Cu2Ag2TeO6, (010)-oriented slab, thickness t ≈ 9 Å (ordered-cell indices), Cr substitution at the outermost Cu sites by PBEsol+DMFT => largest paramagnetic-state d-shell local moment at long times 2.834 μ_B, maximum equal-time d-shell moment 3.001 μ_B
SrPt3 (R-3m), neutral O interstitial, 36-atom cell, Sr-rich by MACE-MPA-0 (machine-learned potential) => defect formation energy -0.6 eV